Simulation summary

When MgPb3S4 in C2/m is calculated with TM, the CBM effective mass is 0.26 mₑ.
When Mg₂CuGaSe₄ in I4̄2m, tetragonal is calculated with DFT (PBEsol), the CBM effective mass is 0.12 mₑ.
When BeZn3Se2STe in Cm is calculated with PBEsol+D3, the CBM effective mass is 0.16 mₑ.
We ran r2SCAN+rVV10 on SbPO₄ in Cmcm, orthorhombic and found that its CBM effective mass is 0.68 mₑ.